Computed values

DFT-PBEsol predicts that InAl2N2As (space group P3m1) has a formation energy of -0.37 eV per atom.
HSE06+D3(BJ) gives Ga4TeSe3 (space group Cm) a calculated band-gap energy of 1.54 eV.
evGW@r2SCAN gives C8H6F3NO (space group #2) (at 3 gigapascals) a calculated minimum direct band gap of 6.199 eV.
rVV10 predicts that Rn (space group Fm-3m) (started as fcc) has a Poisson's ratio (Hill) of 0.291.
SevenNet-l3i5+D3(BJ) (machine-learned potential) predicts that InAl5NAs5 (space group #25) has a wavenumber of the lowest-lying optical phonon at the Brillouin zone centre (negative if imaginary) of 51.02 cm^-1.
DFT-HSE06 predicts that La8P4Se2S (space group C2/m) (-1.6% uniaxial strain along [010]) has an electronic DOS in a window of about ±0.4 eV centered on the Fermi energy of 0.420 states/eV per atom, a strain energy of 3.678 meV per atom and a uniaxial stress σ (positive in tension) of -2.632 GPa.
r2SCAN+rVV10 predicts that Pb2CdBeSe4 (space group #156) has a mean atomic volume of 29.1 Å³ per atom.
DFT-PBEsol gives LiSr2AuO4 (space group #123) a calculated band-gap energy of 1.33 eV.